With r2SCAN, we obtain for cubic TiNbTc₂(1 1 0) [Fm3̄m] a fluorine adsorption energy calculated with the r²SCAN functional of -2.079 eV.
With r2SCAN, we obtain for tetragonal Ti₃Re₂Au(1 1 0) [P4/mmm] (slab: large) a fluorine adsorption energy calculated with the r²SCAN functional of -2.118 eV.
With r2SCAN, we obtain for orthorhombic Ni₂CrS₄(1 1 0) [Imma] (slab: large) a fluorine adsorption energy calculated with the r²SCAN functional of 0.002 eV.
Calculations on orthorhombic ZrTi₂N(1 0 0) [Cmmm] with r2SCAN yield a fluorine adsorption energy calculated with the r²SCAN functional of -2.965 eV.
With r2SCAN, we obtain for tetragonal LaTa₂Ir₂(0 0 1) [I4/mmm] a fluorine adsorption energy calculated with the r²SCAN functional of -2.095 eV.
Calculations on orthorhombic Ce₂Ta₃O₈Se₂(0 1 0) [Pnnm] with r2SCAN yield a fluorine adsorption energy calculated with the r²SCAN functional of -2.41 eV.
Calculations on hexagonal ZrNiAl(112̄1) [P6̄2m] with r2SCAN yield a fluorine adsorption energy calculated with the r²SCAN functional of -2.481 eV.
With r2SCAN, we obtain for hexagonal tricopper silicide [P6₃/mmc] (remark: −1.00 eV on another face) a fluorine adsorption energy calculated with the r²SCAN functional of -0.655 eV.